Calculated properties

Ba1 C3 Cd2 N6 (space group C2/m) by BLYP -> hole conductivity effective mass (directional harmonic mean) 1.088 m0, mixing enthalpy with respect to R-3m CdCN₂ and R-3m BaCN₂ 11.78 meV per atom
As1 Ca4 Cl1 Te2 (space group I4/mmm) by GGA-PBEsol -> hole conductivity effective mass (directional harmonic mean) 0.591 m0, Hill shear modulus 23.66 GPa, E_Hill 58.75 GPa, elastic stiffness constant C11 96.91 GPa, elastic stiffness constant C12 15.95 GPa
ordered CuGaSe₀.₅S₀.₅Te (space group C2) by r²SCAN -> hole conductivity effective mass (directional harmonic mean) 0.232 m0, maximum zone-centre vibrational frequency of the computational cell 301.0 cm⁻¹, mixing enthalpy with respect to I212121 CuGaSTe and I212121 CuGaSeTe -1.691 meV per atom
In3P2As (space group P-4m2) by AM05 (remark: doubtful: the gap is so narrow that the bands may be inverted) -> hole conductivity effective mass (directional harmonic mean) 0.054 m0
Ba1 Cu2 S3 Se1 Ti1 (space group P1) by r²SCAN -> hole conductivity effective mass (directional harmonic mean) 0.646 m0
ordered Sc₀.₄In₀.₂Ga₀.₄N (space group C2/m) by r2SCAN+D3(BJ)-ATM (remark: doubtful) -> hole conductivity effective mass (directional harmonic mean) 0.536 m0
In1 O7 Sb1 Y2 (space group Ama2) by LDA -> hole conductivity effective mass (directional harmonic mean) 2.183 m0
C3 Mg1 N6 Zn2 (space group C2/m) by GGA-PBEsol -> hole conductivity effective mass (directional harmonic mean) 0.841 m0, Hill shear modulus 29.89 GPa, E_Hill 82.55 GPa, maximum zone-centre vibrational frequency of the computational cell 2072 cm⁻¹, mixing enthalpy with respect to R-3m MgCN₂ and R-3m ZnCN₂ 1.244 meV per atom, Hill-averaged Poisson ratio 0.381
Na3Bi2SbTe6 (space group C2/m) by TASK (remark: doubtful) -> hole conductivity effective mass (directional harmonic mean) 0.942 m0
CsRbPbZn2S4 (space group Cm) by r²SCAN -> hole conductivity effective mass (directional harmonic mean) 1.174 m0, maximum zone-centre vibrational frequency of the computational cell 321.8 cm⁻¹, mixing enthalpy with respect to C2/m Cs₂PbZn₂S₄ and C2/m Rb₂PbZn₂S₄ 2.614 meV per atom
P8Se3S (space group Cm) by r2SCAN+rVV10 -> hole conductivity effective mass (directional harmonic mean) 0.470 m0, mixing enthalpy with respect to P21/m P₂Se and P21/m P₂S 0.038 meV per atom
Bi2 Na1 O6 Sc1 (space group R3) by N12 -> hole conductivity effective mass (directional harmonic mean) 2.114 m0
Al2 O5 S1 Si2 (space group Cm) by GGA-PBEsol (remark: doubtful) -> hole conductivity effective mass (directional harmonic mean) 2.049 m0
Mg2Al2Se3Te2 (space group P-3m1) by SCAN -> hole conductivity effective mass (directional harmonic mean) 0.699 m0
CaZn2As2 (space group P-3m1), -1% biaxial strain in the (0001) plane by LDA -> hole conductivity effective mass (directional harmonic mean) 0.139 m0
Na2 Se4 Si1 Zn1 (space group I-42m) by PBEsol+D4 -> hole conductivity effective mass (directional harmonic mean) 0.829 m0, Hill shear modulus 17.74 GPa, E_Hill 45.49 GPa, elastic stiffness constant C11 47.30 GPa, elastic stiffness constant C12 31.47 GPa